Computed values

transition-state theory on RPBE with r2SCAN+rVV10's prefactor gives a single Y adatom on W(100) (remark: the same calculation in r2SCAN+rVV10 missed its lab check on barriers) a rate constant k_hop(25 °C) per path, second easiest direction of 2.5e-05 s⁻¹, a rate constant k_hop(100 °C) per path, second easiest direction of 0.068 s⁻¹, a rate constant k_hop(250 °C) per path, second easiest direction of 550 s⁻¹ and a rate constant k_hop(400 °C) per path, second easiest direction of 81000 s⁻¹.